{"formula": "CaGe3Se4", "sg": "R3m", "xc": "B3LYP, of the electrons alone, at long wavelengths", "birefringence": 0.313, "optical refractive index": 3.241}
{"formula": "BeGaHfN3", "sg": "Cc", "xc": "r2SCAN, of the electrons alone, at long wavelengths", "birefringence": 0.056, "optical refractive index": 2.424}